tetragonal MoSi2 [I4/mmm], 0.2 at% Mo above stoichiometry by r2SCAN + transition-state theory with r2SCAN vibrations (remark: this method missed its lab check on diffusion in compounds; may not be converged with the cell's size; a lower path may exist) -> activation energy for net-transport (non-tracer) diffusion of Si along the c axis at 300 °C 2.25 eV, log₁₀ of the c-axis Si diffusivity for net mass transport (not the tracer diffusivity) in cm²/s at 100 °C -32.3, log₁₀ of the c-axis Si diffusivity for net mass transport (not the tracer diffusivity) in cm²/s at 300 °C -21.7, log₁₀ of the c-axis Si diffusivity for net mass transport (not the tracer diffusivity) in cm²/s at 400 °C -18.8, Arrhenius pre-exponential term for net Si transport diffusivity along [001], not tracer diffusivity 0.01 cm²/s, Va of D_Si parallel to the c-axis (net-transport diffusivity, not tracer) 0.86 atomic volumes